r²SCAN+D3(BJ) predicts that C$_6$H$_7$N$_3$O$_3$ (#14) (-0.8% biaxial strain in the (001) plane) has a strain energy per atom of 0.134 meV per atom and an average in-plane stress (tensile positive) of -0.298 GPa.
r²SCAN predicts that V$_2$FeC$_2$ (#36) has an E$_{form}$ of -0.27 eV atom⁻¹.